DFT results

compound & symmetry & system & method & remark & result \\
\hline
Ru(CH2CHCHCH2)(PhEt) adsorbed on Ru(0001) precovered with 5.0 O per nm² & - & 1.59 nm² cell, PhEt: ethylbenzene & RPBE//rev-vdW-DF2 & the same calculation in rev-vdW-DF2 missed its lab check on clean surfaces; a pose with a barely broken bond is lower; an adsorbed state may be short-lived; a bond is so stretched that an adsorbate may be little more than its pieces & ΔE$_{ads}$ relative to the clean surface (positive = weaker adsorption) 1.32 eV \\
gas-phase abstraction MoHCp(CO)3 + Cl → MoCp(CO)3 + HCl & - & - & ωB97M-V//ωB97X-D3(BJ) & - & quantum tunnelling correction factor at 100 °C from the Eckart model for the highest transition state 1; quantum tunnelling correction factor at 200 °C from the Eckart model for the highest transition state 1; quantum tunnelling correction factor at 300 °C from the Eckart model for the highest transition state 1; quantum tunnelling correction factor at 400 °C from the Eckart model for the highest transition state 1 \\
Ga(OH)$_{2}$(H$_{2}$O)-PH$_{2}$ + H$_{2}$O$_{2}$ reaction in water (Ga–P bond oxidation, cluster model of GaP) & - & with 2 extra water molecules treated explicitly, 1 mol L⁻¹ etchant, oxidation via a multistep mechanism & ωB97M-V/C-PCM//B3LYP-D4 & this method missed its lab check; probably too high, as this functional overestimates saddles with a long O-O bond; the metal has fewer neighbors than in many solids, so may react far more easily than its film; the metal may hold too few waters; ωB97M-V's barriers on metals are below measured ones & Gibbs energy of activation at 25 °C taken as the largest increase from the reactants or any preceding minimum 88.0 kJ/mol; log10(k$_{Eyring}$/s⁻¹) per bond at 25 °C with 1 mol/L etchant -2.6 \\
dissociation of adsorbed (CH$_{3}$)$_{3}$CNH$_{2}$ into adsorbed (CH$_{3}$)$_{3}$CNH and H on PF$_{3}$-precovered Mo(110) (3.6 PF$_{3}$ per nm²) & - & surface cell area 1.12 nm² & harmonic transition-state theory on r²SCAN+rVV10//rev-vdW-DF2 & the same calculation in rev-vdW-DF2 missed its lab check on clean surfaces' barriers; any barrier to entering the layer is left out; may be too fast, as any rise to the separated fragments isn't counted & log10 of the unblocked reaction probability per gas-surface encounter at 300 °C (no blocking by the layer) 0.0 \\
isolated Au adatom on graphene under 1.5% biaxial tensile strain & - & - & transition-state theory on PBEsol with r²SCAN+rVV10's prefactor & the same calculation in r2SCAN+rVV10 missed its lab check on barriers; only a scale, as the barrier is under 3 kT & per-path rate constant for hopping in the lowest-barrier direction at 25 °C 1.5e+11 s⁻¹; per-path rate constant for hopping in the lowest-barrier direction at 100 °C 2e+11 s⁻¹; per-path rate constant for hopping in the lowest-barrier direction at 250 °C 2.7e+11 s⁻¹; per-path rate constant for hopping in the lowest-barrier direction at 400 °C 3.2e+11 s⁻¹ \\
cubic STO & - & vanadium dopant on a Ti site, Δμ$_{i}$ = 0 for all elements, relative to the elemental phases & r²SCAN with HSE06 band edges & not checked against measurements & E$_{form}$ (E$_{F}$ at midgap) 1.59 eV; stable charge state q at midgap E$_{F}$ 1 e \\
extra Mn atom in organosilicate glass (SiCOH) with CH$_{2}$ as a quarter of its bridges & - & charge state 0, ground-state site in each structural model, averaged over models & PBEsol on r²SCAN geometries & not checked against measurements; the glass is a bond-switching model & insertion energy relative to bulk Mn 3.16 eV; solution energy relative to a free manganese atom -1.40 eV \\
2H-MoS2 (P63/mmc) with Br on 2.08% of the S sites (7.7×10²⁰ cm⁻³) & - & bulk layered crystal, periodic array of neutral dopants, at the undoped r2SCAN+rVV10 lattice, site symmetry 3m, no spin-orbit coupling & LAK on r²SCAN+rVV10 geometries & not checked against measurements; another form is close in energy, and other methods may prefer it & energy of the K conduction-band valley above the conduction-band minimum (undoped host) 0.039 eV; Δ(E_K − E$_{CBM}$) of the conduction valley at K on doping 0.090 eV \\
Cu2Al3 & P-3m1 & free-standing 0.61 nm thick (11-20) film, 3 atomic layers & PBEsol on rescaled r²SCAN geometries & this method missed its lab check on elements' work functions & WF 4.60 eV \\
non-crystalline In–Ga–Zn oxide with [In]:[Ga]:[Zn] = 1:4:1 & - & O atom (bonded to 2 In and 2 Ga; 2.94 Å from the defect) at an O vacancy (charge 0; the missing O was bonded to 2 Ga and 1 Zn; nearest metals Ga at 1.5 Å, Ga at 1.6 Å, Zn at 2.2 Å, Zn at 3.6 Å and Zn at 3.6 Å) & HSE06 on r²SCAN geometries & such values missed their lab check; a learned potential made the glass & ¹⁷O QCC (C_Q) 4.98 MHz \\
Si0.5Ge0.5(100)-(2×1), with one H on each dimer atom, then modified (added HCl: 1.6 per nm²) & - & recoil ejection of H from the surface, kick along the outward normal to the H atom, which has 1 H-Ge bond to the surface and lies 0.49 Å below the highest atom, 1.22 nm² cell at 0 K & r²SCAN molecular dynamics & not checked against measurements & recoil ejection threshold 3.23 eV; threshold recoil energy normalized to the frozen-atom removal energy 1.02 \\
[Pt(HSO$_{4}$)(H$_{2}$O)$_{3}$]⁺ in aqueous solution & - & square planar, singlet, ligand bound by 1 sulfuryl O, protonated at sulfuryl O; ligand, in any protonation state: sulfate & B3LYP-D4/C-PCM with no outer waters & - & d(O–H) of the most positively charged hydrogen 0.976 Å; ZPE 279.7 kJ/mol; CN(Pt) 4 \\
titanium diboride & P6/mmm & solute Ca atoms, element-rich limits at μ$_{i}$ = μ$_{i}$(pure element) or where a vacancy formation energy reaches zero, other compounds neglected & DFT-r2SCAN & this method missed its lab check; may not be converged with the cell's size; this route is in doubt & activation energy for Ti-vacancy-mediated diffusion at equilibrium under Ti-rich conditions, referenced to the most stable site 11.31 eV; activation energy for Ti-vacancy-mediated diffusion at equilibrium under B-rich conditions, referenced to the most stable site 7.94 eV \\
wurtzite Al0.75Sc0.25N with O on 6.25% of the anion sites and compensating vacancies on 2.08% of the cation sites & - & (0001) film at -1% biaxial strain, one quasi-random Al35Sc12N45O3 cell, lowest unconstrained path found for polarization reversal in 48 formula units & DFT-PBEsol & not checked against measurements & polarization reversal barrier 70.2 meV per formula unit \\
zinc-blende indium(III) phosphide & F-43m & Rh dopant on an In site (Rh$_\text{In}$), lowest-energy structure taken separately for each charge & DFT-HSE06 & - & formation enthalpy change ΔH$_{f}$ of the defect (q = +1, E$_{F}$ = E$_{VBM}$) at -1.5% hydrostatic volumetric strain -104 meV; formation enthalpy change ΔH$_{f}$ of the defect (q = +1, E$_{F}$ = E$_{VBM}$) at +1.5% hydrostatic volumetric strain 100 meV; change in defect formation energy at -2% biaxial strain in the (001) plane, most favorable orientation, charge state +1, Fermi level at the VBM -174 meV; change in defect formation energy at +2% biaxial strain in the (001) plane, most favorable orientation, charge state +1, Fermi level at the VBM 182 meV; strain-induced shift in formation energy for the lowest-energy defect orientation, uniaxial stress along [110], -1% strain, q = +1, E$_{F}$ = E$_{VBM}$ 5 meV; strain-induced shift in formation energy for the lowest-energy defect orientation, uniaxial stress along [110], +1% strain, q = +1, E$_{F}$ = E$_{VBM}$ 16 meV \\
non-crystalline In–Ga–Zn oxide with [In]:[Ga]:[Zn] = 1:1:2 & - & Ga atom (neighbours O at 1.83, 1.84 and 1.84 Å; H at 1.63 Å; nearest metal Zn at 3.10 Å; 1.63 Å from the defect) at an O vacancy holding one H (charge +1; as H on metal; the missing O was bonded to 2 Ga and 1 Zn; nearest metals Ga at 1.8 Å, Zn at 2.2 Å, Ga at 2.9 Å, Zn at 3.1 Å and Zn at 3.2 Å) & r²SCAN ΔSCF & not checked against measurements; a learned potential made the glass; includes a lasting rearrangement of the glass; without the cell's charged background, about 0.2 eV higher per unit of positive charge & gallium 2p core-level binding energy minus its mean value in the film without defects 0.24 eV \\